Computed values

HSE06 on r2SCAN geometries gives a Zn atom (bonded to 4 O; 3.36 Å from the defect) at interstitial H (charge +1; as a hydroxyl; nearest metals In at 2.6 Å, In at 2.6 Å, Ga at 2.8 Å, Zn at 3.4 Å and In at 3.5 Å) in low-density amorphous InGaZnO₄ (4.75 g/cm³) (remark: such values missed their lab check; a learned potential made the glass) a ⁶⁷Zn quadrupolar coupling constant C_Q of 10.9 MHz.

DFT (r2SCAN) gives a Zn atom (bonded to 5 O; 2.48 Å from the defect) at interstitial H (charge +1; as a hydroxyl; nearest metals Zn at 2.3 Å, Zn at 2.5 Å, In at 2.7 Å, Zn at 2.7 Å and In at 2.9 Å) in amorphous oxide of In and Zn in the atomic ratio 1:1 (remark: such values missed their lab check; a learned potential made the glass; includes a lasting rearrangement of the glass) a ⁶⁷Zn quadrupolar coupling constant C_Q of 17.2 MHz and an EFG asymmetry parameter η of 0.63.

DFT (r2SCAN) predicts that a Zn atom (neighbours O at 1.92, 2.00 and 2.12 Å; H at 1.63 Å; nearest metal Ga at 2.93 Å; 1.64 Å from the defect) at an O vacancy holding one H (charge -1; as H on metal; the missing O was bonded to 1 In, 1 Ga and 2 Zn; nearest metals Zn at 1.6 Å, In at 1.6 Å, Zn at 2.1 Å, Zn at 2.4 Å and Ga at 2.9 Å) in non-crystalline In–Ga–Zn oxide with [In]:[Ga]:[Zn] = 1:1:4 (remark: such values missed their lab check; a learned potential made the glass; it may ionize in a larger cell; metals trap two of the electrons, and in HSE06 such forms are almost never as stable as charge +1; the sign means little, as η is near 1) has a ⁶⁷Zn quadrupolar coupling constant C_Q of 23.9 MHz and an EFG asymmetry parameter η of 0.88.

DFT (r2SCAN) predicts that a Zn atom (bonded to 4 O; 2.94 Å from the defect) at interstitial H (charge -1; as a hydroxyl; nearest metals Zn at 2.4 Å, Zn at 2.5 Å, In at 2.5 Å, Zn at 2.5 Å and In at 2.9 Å) in non-crystalline In–Ga–Zn oxide with [In]:[Ga]:[Zn] = 5:1:6 (remark: such values missed their lab check; a learned potential made the glass; metals trap two of the electrons, and in HSE06 such forms are almost never as stable as charge +1; includes a lasting rearrangement of the glass) has a ⁶⁷Zn quadrupolar coupling constant C_Q of 23.4 MHz and an EFG asymmetry parameter η of 0.72.

DFT (r2SCAN) predicts that a Zn atom (bonded to 4 O; 3.49 Å from the defect) at an O vacancy holding one H (charge -1; as H on metal; the missing O was bonded to 1 In and 3 Zn; nearest metals Zn at 1.5 Å, Zn at 2.0 Å, Zn at 2.1 Å, In at 2.1 Å and In at 3.5 Å) in amorphous oxide of In and Zn in the atomic ratio 1:3 (remark: such values missed their lab check; a learned potential made the glass; it may ionize in a larger cell; metals trap two of the electrons, and in HSE06 such forms are almost never as stable as charge +1) has a ⁶⁷Zn quadrupolar coupling constant C_Q of 20.3 MHz and an EFG asymmetry parameter η of 0.50.

LAK on r2SCAN geometries gives a Zn atom (bonded to 4 O; to 5 O without the defect; 2.74 Å from the defect) at an O vacancy (charge 0; the missing O was bonded to 1 In, 1 Ga and 2 Zn; nearest metals Ga at 1.4 Å, Zn at 1.4 Å, In at 2.5 Å, Zn at 2.7 Å and Zn at 3.4 Å) in non-crystalline In–Ga–Zn oxide with [In]:[Ga]:[Zn] = 1:3:2 (remark: such values missed their lab check; a learned potential made the glass) a ⁶⁷Zn quadrupolar coupling constant C_Q of 28.1 MHz.

HSE06 on r2SCAN geometries predicts that a Zn atom (bonded to 4 O; 2.52 Å from the defect) at an O vacancy holding two H (charge +2; as one H on metal and a hydroxyl; the missing O was bonded to 1 Ga and 3 Zn; nearest metals Ga at 1.8 Å, Zn at 2.1 Å, Zn at 2.3 Å, Zn at 2.8 Å and Zn at 3.3 Å) in non-crystalline In–Ga–Zn oxide with [In]:[Ga]:[Zn] = 1:3:6 (remark: such values missed their lab check; a learned potential made the glass; the structure isn't a minimum in HSE06) has a ⁶⁷Zn quadrupolar coupling constant C_Q of 30.7 MHz.

HSE06 on r2SCAN geometries predicts that a Zn atom (bonded to 4 O; 3.69 Å from the defect) at an O vacancy holding one H (charge +1; as H on metal; the missing O was bonded to 2 Ga and 1 Zn; nearest metals Ga at 1.8 Å, Zn at 2.1 Å, Ga at 2.3 Å, Zn at 2.9 Å and In at 3.2 Å) in amorphous In-Ga-Zn oxide (In:Ga:Zn = 2:1:2) (remark: such values missed their lab check; a learned potential made the glass) has a ⁶⁷Zn quadrupolar coupling constant C_Q of -22.1 MHz.

LAK on r2SCAN geometries predicts that a Zn atom (bonded to 5 O; 3.41 Å from the defect) at interstitial H (charge -1; as a hydroxyl; nearest metals Zn at 2.3 Å, Zn at 2.5 Å, In at 2.6 Å, In at 2.6 Å and In at 2.9 Å) in amorphous In-Ga-Zn oxide (In:Ga:Zn = 3:1:2) (remark: such values missed their lab check; a learned potential made the glass; it may ionize in a larger cell; metals trap two of the electrons, and in HSE06 such forms are almost never as stable as charge +1) has a ⁶⁷Zn quadrupolar coupling constant C_Q of -23.0 MHz.

DFT (r2SCAN) predicts that a Zn atom (bonded to 4 O; 2.82 Å from the defect) at an O vacancy (charge 0; the missing O was bonded to 4 Zn; nearest metals Zn at 1.7 Å, Zn at 1.9 Å, Zn at 2.1 Å, Zn at 2.8 Å and Zn at 2.9 Å) in amorphous oxide of In and Zn in the atomic ratio 1:5 (remark: such values missed their lab check; a learned potential made the glass; it may ionize in a larger cell) has a ⁶⁷Zn quadrupolar coupling constant C_Q of 32.0 MHz and an EFG asymmetry parameter η of 0.47.

HSE06 on r2SCAN geometries gives a Zn atom (bonded to 4 O; 3.36 Å from the defect) at an O vacancy holding one H (charge +1; as H on metal; the missing O was bonded to 3 Ga; nearest metals Ga at 1.8 Å, Ga at 2.0 Å, Ga at 2.3 Å, Ga at 3.3 Å and Zn at 3.4 Å) in amorphous oxide of Ga and Zn in the atomic ratio 2:1 (remark: such values missed their lab check; a learned potential made the glass) a ⁶⁷Zn quadrupolar coupling constant C_Q of -14.6 MHz.

LAK on r2SCAN geometries gives a Zn atom (bonded to 4 O at 1.95 to 2.08 Å) (the higher in coupling of 2 such) in amorphous oxide of Ga and Zn in the atomic ratio 1:1 (quenched sample no. 2, free of defects) (remark: such values missed their lab check; a learned potential made the glass) a ⁶⁷Zn quadrupolar coupling constant C_Q of 31.5 MHz.

LAK on r2SCAN geometries predicts that a Zn atom (with a share of the trapped electrons; neighbours O at 1.92, 2.00 and 2.18 Å; nearest metal Ga at 2.34 Å; 4.05 Å from the defect) at interstitial H (charge -1; as a hydroxyl; nearest metals Ga at 2.4 Å, In at 2.7 Å, In at 2.7 Å, In at 2.8 Å and In at 2.8 Å) in non-crystalline In–Ga–Zn oxide with [In]:[Ga]:[Zn] = 2:1:1 (remark: such values missed their lab check; a learned potential made the glass; metals trap two of the electrons, and in HSE06 such forms are almost never as stable as charge +1; the sign means little, as η is near 1) has a ⁶⁷Zn quadrupolar coupling constant C_Q of -26.1 MHz and an EFG asymmetry parameter η of 0.96.